Simulation summary

compound, case, method, backward pull on the departing fragment at 6.69 fs [eV/Å], backward pull on the departing fragment at 14.1 fs [eV/Å], backward pull on the departing fragment at 24.62 fs [eV/Å], backward pull on the departing fragment at 35.84 fs [eV/Å], backward pull on the departing fragment at 49.77 fs [eV/Å], backward pull on the departing fragment at 63.32 fs [eV/Å]
"initially bare α-Al2O3(0001), then modified (O replaced by 2 F: 5.1 per nm²)", "recoil ejection of AlF from the surface, kick along the outward normal to the group AlF as a whole with ligands that it shared with its neighbours, which has 2 Al-O, 2 Al-F and 1 F-Al bonds to the surface and whose Al lies 1.70 Å below the highest atom, 1.37 nm² cell at 0 K, one trajectory after a recoil of 16.07 eV, the departing fragment being the kicked atoms with any ligands that hung on them, less any that have broken away", r2SCAN molecular dynamics, 9.60, 8.18, 4.97, 1.33, 0.69, -0.18